- gaseous LuI3⁻, doublet, anion of: lutetium triiodide: ωB97X-D3(BJ) Lu–I distance (center to ligand) 2.788 angstrom, angle I-Lu-I 115 degrees